Crystal  Space group  Case  Theory  Result
Ba2GaTaO6  Fm-3m  La substituting for Ba, 1 in 8  mBJ  calculated largest energy gap near the Fermi level 4.970 eV; calculated ε(lowest unoccupied) − ε(highest occupied) 0.000 eV
monoclinic Hf2ZrSe6  C2/m, monoclinic  two-dimensional (2D) nanosheet, layer number N = 1  HSE06@PBE  calculated energy gap 1.24 eV
hexagonal NaAuSe (11-20)  P6_3/mmc, hexagonal  6.6 Å thick film  PET-OMAD-S (machine-learned potential)  surface formation energy 0.30 J/m²
monoclinic AuCu3Sn4  P2/m, monoclinic  bismuth atom occupying a tin lattice site (next to 2 Au and 4 Cu), site fraction 1/16  PET-MAD-S 1.6 (machine-learned potential)  substitution energy 0.27 eV